When the vapor-phase conversion of Al(CH3)2Cl and CF3 into Al(CH2)(CH3)Cl and CHF3 by an abstraction mechanism is calculated with ωB97X-D3(BJ), the Hirshfeld charge on the Al in the first product is 0.55 e, the C-H distance (new bond in the second product) is 1.10 Å, the C-H Mayer bond order (new bond in the second product) is 0.99 and the Hirshfeld charge on the C in the second product is 0.21 e.

We ran ωB97X-D3(BJ) on the formation of Al(CH3CH)(C2H5)2 and HF from Al(C2H5)3 and a free F atom via gas-phase abstraction and found that its Hirshfeld charge on the Al in the first product is 0.53 e, its F-H distance (new bond in the second product) is 0.93 Å, its F-H Mayer bond order (new bond in the second product) is 0.97 and its Hirshfeld charge on the F in the second product is -0.22 e.